First-principles data

According to r2SCAN shifted to the HSE06 gap, MgTlPS₄ (#11) has a refractive index at long wavelengths of 2.35, an electronic permittivity of 5.55, a refractive index at 589 nm of 2.48, a birefringence at long wavelengths of 0.088, a birefringence at 589 nm of 0.117 and a Abbe number of 15.